Simulation summary

Task: estimate the r2SCAN+D3(BJ) result for Au substituting for Sc (site 1 of 2) in Sc2S3 [Fddd] (1 in 16).
Answer: substitution energy E_sub 6.78 eV

Task: estimate the MACE-MPA-0 (machine-learned potential) result for Zn_Hg (site 3 of 5) in CdHg5Te6 [P1, no. 1] (1 in 10).
Answer: substitution energy E_sub -0.52 eV